* SnGe3O8 (space group Cmmm): PBE0@PBE calculated band gap Eg 3.31 eV
* InAlN2 (space group P3m1): LAK electron effective mass m* 0.19 m₀
* WCr2Si6 (space group C222), +1% (001) biaxial strain: MACE-MPA-0+D3(BJ) (machine-learned potential) E_strain 3.493 meV/atom, average of the two in-plane principal stresses (tension taken as positive) 4.499 GPa
* baddeleyite titanium(IV) oxide: HSE06+D3(BJ)-ATM calculated band gap Eg 3.86 eV; vs observed: TiO2 (phase not stated): band gap = 3.0 eV (298 K)
* CrMoN2 (space group Cc): PBE (remark: doubtful) electronic density of states near the Fermi level (within about 0.4 eV) 0.527 states/eV per atom
* Sc2RuBiO6 (space group R3), +1.5% (0001) biaxial strain: LDA (VWN) electronic density of states near the Fermi level (within about 0.2 eV) 0.508 states/eV per atom, spin polarization near the Fermi level -92.67 %, largest atomic spin magnetic moment 0.673 Bohr magnetons
* PbSe (lead monoselenide), nanosheet: PBE ionization energy 4.34 eV
* cotunnite-type barium dihydride, uniaxial [100] strain of +2.4%: PBEsol maximum distance from Ba to its first-shell neighbors 2.936 Å, average lateral strain -0.510 %